Computed values

| compound | case | theory | remark | result |
|---|---|---|---|---|
| PH adsorbed on the Cu(111) surface | - | rev-vdW-DF2 | this method missed its lab check | formation energy relative to PH3(g) and H2(g) -0.60 eV |
| (O2)_i in low-density a-InGaZnO4 (ρ = 5.24 g cm⁻³) | averaged over sites adjacent to voids, E_F at the CBM, relative to O2 gas | HISS | a learned potential made the glass; not checked against measurements, and a related check on crystals missed; without dispersion | E_form, charge state 0 0.08 eV; E_form, charge state -1 -0.66 eV; E_form, charge state -2 -1.36 eV |
| BH2 adsorbed on the Ru(0001) surface | - | r2SCAN+rVV10//rev-vdW-DF2 | the same calculation in rev-vdW-DF2 missed its lab check | formation energy relative to BH3(g) and H2(g) -2.56 eV |
| Ir(C2H4)2Cp adsorbed on Si-terminated IrSi(011) (axes b < a < c) | - | RPBE//rev-vdW-DF2 | the same calculation in rev-vdW-DF2 missed its lab check; an adsorbed state has a lower form, perhaps behind a barrier | formation energy (against Ir(C2H4)2Cp(g)) 0.32 eV; formation energy relative to Ir(s), CH4(g) and H2(g) 12.00 eV |